Calculated properties

With DFT (r2SCAN), we obtain for SnGe5Si2 in No. 35 (under biaxial strain of +3% in the (001) plane) a density of states within about 0.2 eV of the Fermi level of 0.018 states/eV per atom, an energy relative to the unstrained cell of 16.73 meV/atom and a mean in-plane stress, positive in tension of 3.634 GPa.
With DFT (r2SCAN), we obtain for La4Pd3O8 in No. 139 (remark: without LO-TO splitting) a highest zone-center phonon frequency of 591 cm-1.
Calculations on RhPt5 in No. 65 with DFT-PBEsol yield a lowest optical phonon at the zone centre (negative if imaginary) of 107.0 cm⁻¹.
Calculations on Hf2SSe3 in No. 2 with rVV10 yield a volume of 25.7 Å³/atom.
Calculations on Cs2KLa3Te5Se in No. 1 with DFT-PBEsol yield a transverse speed of sound in a polycrystal of 1.701 km/s and an elastic Debye temperature of 165.5 K.
With hybrid DFT (HSE06), we obtain for Y2FeZnC in No. 123 a density of states within about 0.4 eV of the Fermi level of 0.330 states/eV per atom.
Calculations on Cu3Au-type NbIr3 (under biaxial strain of +2.25% in the (001) plane) with DFT-PBEsol yield a density of states within about 0.2 eV of the Fermi level of 0.428 states/eV per atom, a mean Fermi velocity of 5.813 10⁵ m/s, an energy relative to the unstrained cell of 26.56 meV/atom and a mean in-plane stress, positive in tension of 12.41 GPa.
Calculations on MgPdF6 in No. 225 with DFT (r2SCAN) (remark: doubtful) yield a hole mass (harmonic mean over directions) of 3.182 m_e.